DFT results

At the r²SCAN+rVV10 level, Au substituting for Pd in Hf2FePdCu2Al2 in Pmm2 (1 in 4) shows a D(E) averaged from about 0.4 eV below to about 0.4 eV above EF of 0.403 states/eV per atom, a M_tot per cell of 0.000 μ_B and a largest on-site spin moment of 1.971 μ_B.
At the LAK level, Al4Pt2TaTi in Pmm2 shows a D(E) averaged from about 0.4 eV below to about 0.4 eV above EF of 0.592 states/eV per atom.
At the HISS level, a Cu-for-Pt substitution (Cu_Pt) in Ir3Pt in I4/mmm (1 of 8 replaced) shows a D(E) averaged from about 0.4 eV below to about 0.4 eV above EF of 0.668 states/eV per atom.
At the r²SCAN-L level, a Sn-for-Si substitution (Sn_Si) in P2SiZr in Pm (with 14.3% tin) shows a D(E) averaged from about 0.4 eV below to about 0.4 eV above EF of 0.083 states/eV per atom.